Computed values

formula; space group; case; theory; remark; result
CuInGe2As4; I-4, tetragonal; -; r2SCAN; -; formation enthalpy -0.14 eV atom⁻¹
PdHf2O6; P321, trigonal; -; r²SCAN+rVV10; -; net magnetic moment μ 0.00 μB/atom
antiperovskite MgCo3C; Pm-3m; (110) surface; PBEsol; -; vacuum work function 4.38 eV
SrCdI4; Cmcm; (110) surface; r2SCAN; -; surface energy 0.08 J m⁻²
BaYScZrO6; R3, rhombohedral; -; HSE06; -; theoretical E_g^dir 5.91 eV
AgBi2Te4; C2/m, monoclinic; -; r²SCAN+rVV10; -; formation enthalpy -0.15 eV atom⁻¹
Mn3F8; P-1; -; r²SCAN+U; -; compression modulus 36 GPa
NaFeMoO5; C2/c; -; r2SCAN; -; "largest altermagnetic band splitting 0.33 eV; mean altermagnetic band splitting 0.079 eV; stabilization energy of the best altermagnetic state over the best non-altermagnetic state 2.1 meV per magnetic atom"
Cu2SiO3(SeO3); P21/c, monoclinic; -; r²SCAN+rVV10; -; formation enthalpy -1.45 eV atom⁻¹
CuCo2Se3; C2/m, monoclinic; -; r²SCAN+rVV10; the magnetic order is undecided; net magnetic moment μ 0.05 μB/atom
WMo2N3; P-31m, trigonal; -; r2SCAN; -; formation enthalpy -0.42 eV atom⁻¹
Sr2SbF; P4/nmm; -; r2SCAN; -; net magnetic moment μ 0.00 μB/atom